DFT results

| formula | case | functional | remark | (0/-2) charge transition level above the VBM of orthorhombic Hf0.5Zr0.5O2 [eV] |
|---|---|---|---|---|
| O interstitial defect in the vicinity of the orthorhombic Hf0.5Zr0.5O2(100)/a-SiO2 interface | 0.5 Å past interface 2 into the amorphous SiO2, for q = 0 bound to 1 O + 1 Zr, for q = -2 bound to 1 Hf + 1 Si + 1 Zr | HISS | one site in one model; the same calculation in HSE06 missed its lab check | 2.22 |